compound & symmetry & system & functional & remark & result \\
\hline
TiI + Cl⁺ + 2e⁻ channel in the electron ionization of gas-phase TiClI & - & - & CCSD(T)//ωB97X-D3(BJ) & not checked against measurements & thermodynamic threshold (T = 0 K) 18.06 eV \\
C$_2$H$_4$ adsorbed on RhSi(011) (MnP type, b < a < c setting) with Si termination & - & - & RPBE//rev-vdW-DF2 & the same calculation in rev-vdW-DF2 missed its lab check on binding energies & adsorption Gibbs free energy ΔG$_{ads}$(T, p) at T = 200 °C and p = 10 Pa, harmonic approximation 0.74 eV; adsorption Gibbs free energy ΔG$_{ads}$(T, p) at T = 300 °C and p = 10 Pa, harmonic approximation 0.99 eV; adsorption Gibbs free energy ΔG$_{ads}$(T, p) at T = 400 °C and p = 10 Pa, harmonic approximation 1.25 eV \\
o-phase Hf$_{0.5}$Zr$_{0.5}$O$_2$(100) on an amorphous SiO$_2$ layer & - & Si atom (bonded to 4 O at 1.59 to 1.64 Å; 3.5 Å from the defect's centre; 0.6 Å into the amorphous SiO2 from the interface) at interstitial H (charge +1; 0.4 Å into the orthorhombic Hf0.5Zr0.5O2 from the interface) in a stack & HSE06 & one small model of the interface; the alloy is an ordered stand-in & q$_{IAO}$(Si) in the ground state 1.76 e \\
a-In–Ga–Zn–O with cation ratio In:Ga:Zn = 2:1:1 & - & O atom (neighbours Ga at 1.93 Å (which has 5 O), Zn at 1.98 Å (4 O), In at 2.25 Å (5 O), In at 2.37 Å (5 O); 2.55 Å from the defect) at an O vacancy (charge 0; the missing O was bonded to 1 In, 1 Ga and 1 Zn; nearest metals Ga at 1.4 Å, In at 1.8 Å, Zn at 2.0 Å, In at 3.6 Å and In at 3.8 Å) & r2SCAN & not checked against measurements; a learned potential made the glass; with the core hole its sign may differ & initial-state O 1s binding energy relative to the average for oxygen in the defect-free film -0.10 eV; initial-state O 1s core-level shift (CLS) from the same atom's binding energy in the pristine structure 0.36 eV \\
zinc-blende SiGe & - & complex of F in an interstitial position and O in an interstitial position (F$_\text{i}$–O$_\text{i}$), an ordered alloy, charge -1, atom: Si with 1 O at 1.63 Å, 1 F at 1.78 Å and 3 Ge at 2.38 to 2.49 Å, 1.6 Å from the defect & PBEsol ΔSCF on r2SCAN geometries & such values missed their lab check; one k-point can split like atoms by about 0.3 eV; the frozen core may make Si's shifts 10 to 20% too large & ΔE$_B$(Si 2p) relative to the perfect crystal 0.32 eV \\
interstitial O at the coincidence interface of Si-terminated CoSi2(111) with Ru(0001) & - & one solute atom per 0.86 nm², matched at 7:13 surface cells, rotated by 5.2°, Ru strained by 2% and 2% & r2SCAN & not checked against measurements; an idealized interface, with no sites tried inside the Ru & lowest segregation energy relative to an interstitial site in bulk CoSi$_2$ (negative = favored) -0.72 eV \\
La3Ni4Si4 & Immm & r2SCAN structure, axes a < b < c & LAK + Boltzmann transport with a constant mean free path & not checked against measurements & transverse orbital magnetoresistance ratio averaged over three axes for field times mean free path of 100 T nm 2.8 %; transverse orbital magnetoresistance ratio averaged over three axes for field times mean free path of 1000 T nm 65 %; longitudinal orbital MR (three-axis average, field × mean free path = 100 T nm) 0.94 %; longitudinal orbital MR (three-axis average, field × mean free path = 1000 T nm) 15 % \\
dissociative ionization of gaseous ZnCl(NiPr$_2$) by electron impact to give ZnCl, rearranged NiPr$_2$⁺ and 2 outgoing electrons & - & - & B2GP-PLYP-D3(BJ)//ωB97X-D3(BJ) & not checked against measurements & thermodynamic threshold (T = 0 K) 8.12 eV \\
diffusion of the Sc self-interstitial along the coincidence interface of Al3Sc(111) with two sheets of graphene & - & 3:16 surface unit cell match, twist angle 30°, graphene strain 1.8% and 1.8% & rev-vdW-DF2 & the same calculation in r2SCAN missed its lab check; an idealized interface & activation energy for migration along [10$\bar{1}$] 0.81 eV; activation energy for migration along [$\bar{1}$2$\bar{1}$] 0.81 eV \\
HBr adsorbed on amorphous Si2N2O with 1.7 NH2, 3.4 OH and 3.4 NH per nm² & - & coverage 0.85 per nm², reacted: split into Br (unbound) and H (on N), 1 Br-H bond opened & ωB97M-V//r2SCAN+rVV10 & not checked against measurements; one small patch, and a learned potential made the glass; the surface is metastable, as it has a lower form; other products may be lower & energy of reactive adsorption from the gas phase, negative for exothermic adsorption -1.14 eV \\
stack of monoclinic HfO2(010) between Pt(111) electrodes & - & interface index 2 & HSE06 & one small model of the interface; run without spin; this method failed its lab check on electron barriers & p-type SBH, E$_F$ − E$_{VBM}$(oxide) 3.09 eV \\
gaseous Cr(nacnac)3 & - & nacnac: N,N'-dimethyl-2,4-pentanediiminato & PBE0-D3(BJ) & - & shortest Cr-N bond length (center to ligand) 2.066 angstrom; longest center-to-ligand Cr-N distance 2.120 angstrom; partial charge on the central Cr from IAO population analysis 1.36 e; Bader charge of the central Cr atom 1.78 e \\
bare TiN(100) slab & - & reaction Mo(PhEt)2 → C16H19Mo* + H* (by C-H scission, with the H going to the surface's N; Mo(PhEt)2 = bis(ethylbenzene)molybdenum), 1.16 nm² periodic slab, gas held at 10 Pa & transition-state theory on r2SCAN+rVV10 & this method missed its lab check on sticking probabilities; crowded by its periodic images; with estimated vibrations & log10 of the pre-exponential factor for the reaction from the adsorbed state in s⁻¹ at 250 °C 12.4; log10 k$_{fwd}$ (k$_{fwd}$ in s⁻¹, adsorbed reactant) at 250 °C 2.4 \\
α-cristobalite SiO2(101) with 4.9 single silanols per nm² & - & C atom (in C2H6ClSi; bonded to 3 H and Si; one of 2 alike) of the adsorbed product of the step O-H* + SiMe3Cl → O-SiMe2Cl* + CH4, coverage 0.61 per nm² & PBEsol ΔSCF on r2SCAN+rVV10 geometries & not checked against measurements; the product may have lower forms & C 1s XPS chemical shift vs. C bonded to 3 H and one Si in gas-phase TMCS -0.15 eV \\
the reaction CCHO* → CCO* + H* on Mo(111) & - & - & harmonic transition-state theory on optB88-vdW//rev-vdW-DF2 & the same calculation in rev-vdW-DF2 missed its lab check on barriers & log10 k$_{fwd}$ (s⁻¹) at 200 °C 6.9; log10 k$_{fwd}$ (s⁻¹) at 300 °C 8.0; log10 k$_{fwd}$ (s⁻¹) at 400 °C 8.8; log10 of the reverse reaction rate per site in s⁻¹ at unit coverages and 300 °C 5.1 \\
clean (110) facet of W & - & methoxo(methyl)bis(methylcyclopentadienyl)hafnium adsorbed on a full inhibitor layer of aniline (bound by aniline → C6H6N* + ½ H2; 2.0 per nm²), 1.48 nm² periodic slab, gas held at 10 Pa & transition-state theory on optB88-vdW//r2SCAN+rVV10 & not checked against measurements; with estimated vibrations & log10(equilibrium coverage) of the molecularly adsorbed species at 250 °C, as a fraction of sites and with reactions neglected -4.3 \\
H at an interstitial site in amorphous In-Ga-Zn oxide (In:Ga:Zn = 3:1:2 at. ratio) & - & sample #5, 168 atoms & HISS & a learned potential made the glass; not checked against measurements & depth of the (+1/-1) level below the conduction band edge with each charge state at its most stable site and only the hydride counted at -1 -0.72 eV; E$_C$ − ε(+1/-1) with each charge state at its lowest-energy site -0.65 eV \\
InGaZnO$_4$ in a low-density amorphous state at 4.75 g/cm³ & - & Ga atom (bonded to 4 O; 2.45 Å from the defect) at an O vacancy holding two H (charge +2; as one H on metal and a hydroxyl; the missing O was bonded to 2 In and 1 Ga; nearest metals Ga at 1.7 Å, In at 2.0 Å, In at 2.4 Å, Ga at 3.3 Å and Zn at 3.8 Å) & r2SCAN & such values missed their lab check; a learned potential made the glass & ⁷¹Ga NMR quadrupolar coupling parameter C_Q 14.3 MHz; quadrupolar asymmetry 0.42 \\
wurtzite Al0.67Sc0.33N with Gd on 4.17% of the cation sites & - & stress-free, one quasi-random Al30Sc16Gd2N48 cell & r2SCAN+rVV10 & not checked against measurements & lattice constant a 3.296 angstrom; lattice parameter c 5.011 angstrom \\
amorphous indium gallium oxide with an atomic In:Ga ratio of 1:5 & - & O atom (bonded to 1 In and 2 Ga; 3.58 Å from the defect) at an O vacancy holding one H (charge +1; as H on metal; the missing O was bonded to 3 Ga; nearest metals Ga at 1.9 Å, Ga at 2.1 Å, Ga at 2.3 Å, In at 3.0 Å and Ga at 3.4 Å) & r2SCAN & such values missed their lab check; a learned potential made the glass & ¹⁷O NMR quadrupolar coupling parameter C_Q 4.79 MHz; quadrupolar asymmetry 0.81 \\
SiGe (space group F-43m) doped with 3.7×10²⁰ cm⁻³ Sn occupying 1.56% of the Ge sublattice & - & atomically ordered alloy, neutral dopants on a regular lattice, r2SCAN cell of the dopant-free crystal, SOC off & TASK on r2SCAN geometries & not checked against measurements & CB velocity ratio (doped/undoped, corrected for zone folding, at the E$_F$ expected for 1 e⁻ per dopant) 1; spectral weight of the unfolded conduction band at the level corresponding to one electron per dopant 99 %; site-projected CB weight on Sn (at the filling level for 1 electron/dopant) 0.8 %; host CB weight on the substitution site before doping (at E$_F$ for one electron per dopant) 0.8 % \\
gas-phase dissociation BCl(OMe)⁻ → BCl⁻ + OCH3 & - & - & ωB97M-V//ωB97X-D3(BJ) & not checked against measurements & dissociation energy D_0 5.14 eV \\
V_Te in free-standing monolayer 2H-MoTe$_2$ & - & - & rev-vdW-DF2 & not checked against measurements & uncharged defect formation energy with solid tellurium as the reservoir 2.41 eV; zero-charge formation energy in Mo-rich growth conditions 2.14 eV; zero-charge formation energy in Te-rich growth conditions 2.41 eV \\
(010) surface of YF$_3$ & - & reaction Y(OCH3)* + 2 F* → Y vacancy + YF2(OCH3)(g) at a top Y atom (originally bonded to 8 F), in-plane supercell area: 1.66 nm2 & RPBE//r2SCAN+rVV10 & not checked against measurements & ΔE$_{des}$ of the etch product 3.30 eV \\
decomposition of adsorbed CoH(PF$_3$) to adsorbed CoH and adsorbed PF$_3$ on Co/Si-terminated CoSi(100) & - & - & optB88-vdW//rev-vdW-DF2 & this method puts whole depositions too far uphill & reaction energy at infinite separation of the adsorbed species 0.03 eV \\
an O vacancy near the interface of amorphous Al2O3 on amorphous In3GaZn2O8 & - & 0.6 Å into the amorphous In3GaZn2O8 from interface 2, total charge 0, reaction: the O vacancy + H2 → 2 H on its cations & HISS & one path at one site in one model; an end point may not be fully relaxed; the path dips below its end; the products have a lower arrangement; not checked against measurements & reverse activation energy 1.28 eV; reaction energy (negative = exothermic) -0.59 eV \\
N on O's site in amorphous Ga-Zn oxide (Ga:Zn = 2:1) & - & at an O site originally bonded to Ga at 1.81 Å, Ga at 1.88 Å, Zn at 1.99 Å & DD-PBE0 & a learned potential made the glass; not checked against measurements, and a related check on crystals missed; one site in one model & ΔE$_{rxn}$ of O vacancy filling (½N$_2$ reference, charge 0 → -1, E$_F$ = E$_C$, negative when favored) -0.77 eV; ΔE$_{rxn}$ of O vacancy filling (½N$_2$ reference, charge +2 → -1, E$_F$ = E$_C$, negative when favored) -2.02 eV \\
HfO$_2$:(La,Nb) in the polar Pca2₁ phase, on 6.25% and 6.25% of cation sites respectively & - & (001) film, +2% biaxial strain, one Hf$_{28}$La$_2$Nb$_2$O$_{64}$ SQS & PBEsol & not checked against measurements & calculated bandgap (counting any defect levels) 3.13 eV \\
asymmetric 40.5° grain boundary (5 -14 3)/(-5 -13 6) (Σ23) in CsCl-type RuAl & - & - & PBEsol + Landauer transport & the same calculation in r2SCAN missed its lab check on pure metals' clean boundaries; a form of nearly equal energy has another resistance & ASR (area-specific resistance) 1.32 fΩ m²; mean reflection coefficient for electrons arriving from the (5 $\bar{1}$4 3) grain 63.5 %; mean reflection coefficient for electrons arriving from the ($\bar{5}$ $\bar{1}$3 6) grain 64.3 %; conductance per area from the Landauer formula 0.4844 ×10¹⁵ S/m² \\
elemental silicon & - & Mg in an interstitial position (Mg$_\text{i}$), N$_{defect}$ = 1e20 cm^-3, charge state +2, free-carrier scattering omitted & HSE06 (partly with r2SCAN force constants) + T-matrix and Boltzmann transport & the same calculation in r2SCAN missed its lab check on dopants that give free carriers & phonon thermal conductivity k$_{ph}$ at room temperature for a Casimir length of 20 nm 14.0 W/(m K); phonon thermal conductivity k$_{ph}$ at room temperature for a Casimir length of 100 nm 30.1 W/(m K); phonon thermal conductivity k$_{ph}$ at room temperature for a Casimir length of 1000 nm 58.8 W/(m K) \\
hydroxyl-terminated α-Al$_2$O$_3$(0001) at a bridging OH coverage of 15.3 nm⁻² & - & adsorbed product of the step O-H* + BCl3 → O-BCl2* + HCl, surface concentration Γ = 0.73 nm⁻² & r2SCAN on r2SCAN+rVV10 geometries & the product may have lower forms & change in the vacuum energy level from the adsorbate-free to the adsorbate-covered surface 0.56 eV \\
formation of [Zn(H$_3$SiO$_4$)$_2$(H$_2$O)$_3$] and 2 H$_2$O from [Zn(H$_3$SiO$_4$)(H$_2$O)$_5$]⁺ and H$_3$SiO$_4$⁻ in aqueous solution & - & ligand, in any protonation state: silicate & LC-ωPBE-D3(BJ)/SMD//B3LYP-D4 with no outer waters & the same calculation in ωB97M-V/SMD missed its lab check; the method's mean absolute error on like measurements is 8.8 log units & lg K for complex formation at 25 °C 10.4 \\